{"compound": "CoRuCuAl2", "space_group": "P4mm", "system": "+5.4% shear strain between [001] and [100]", "method": "HSE03", "calculated band gap [eV]": 0.00}
{"compound": "ordered In0.5Sc0.5N", "space_group": "P-3m1", "method": "HISS", "calculated band gap [eV]": 2.70}